compound & symmetry & functional & states at the Fermi level [per eV per atom] \\
\hline
Au$_{2}$SbSe & R-3m & DFT (r2SCAN) & 0.38 \\
Ba5SrZn4 & P4/mmm & DFT (r2SCAN) & 0.79 \\